{"compound": "SrHf2N3", "space_group": "P-3m1", "method": "PBEsol", "surface energy γ of the lowest-energy face in its most stable termination [J/m²]": 1.24, "work function ϕ of the energetically favoured termination of the easiest-to-form crystal face [eV]": 3.09}
{"compound": "BaMn3Co8Sn3As2", "space_group": "P4/mmm", "method": "r2SCAN", "surface energy γ of the lowest-energy face in its most stable termination [J/m²]": 0.62, "work function ϕ of the energetically favoured termination of the easiest-to-form crystal face [eV]": 1.15}
{"compound": "BaZr12C9O6", "space_group": "Cmcm", "method": "r2SCAN", "surface energy γ of the lowest-energy face in its most stable termination [J/m²]": 0.61, "work function ϕ of the energetically favoured termination of the easiest-to-form crystal face [eV]": 1.38}
{"compound": "Cs2Zr9C6Bi2Te2", "space_group": "R-3", "method": "r2SCAN", "surface energy γ of the lowest-energy face in its most stable termination [J/m²]": 0.06, "work function ϕ of the energetically favoured termination of the easiest-to-form crystal face [eV]": 0.98}
{"compound": "Y2GaS", "space_group": "Cmcm", "method": "r²SCAN+rVV10", "surface energy γ of the lowest-energy face in its most stable termination [J/m²]": 0.91, "work function ϕ of the energetically favoured termination of the easiest-to-form crystal face [eV]": 2.85}
{"compound": "Ti5Si3", "space_group": "P63/mcm", "method": "r2SCAN", "surface energy γ of the lowest-energy face in its most stable termination [J/m²]": 2.01, "work function ϕ of the energetically favoured termination of the easiest-to-form crystal face [eV]": 4.36, "silicon share of the lowest-energy facet viewed down the surface normal [%]": 45}
{"compound": "LaAu7Zn5", "space_group": "Imm2", "method": "r2SCAN", "surface energy γ of the lowest-energy face in its most stable termination [J/m²]": 0.76, "work function ϕ of the energetically favoured termination of the easiest-to-form crystal face [eV]": 4.61}
{"compound": "CsSc3Sb2Te2", "space_group": "R-3m", "method": "r²SCAN+rVV10", "surface energy γ of the lowest-energy face in its most stable termination [J/m²]": 0.48}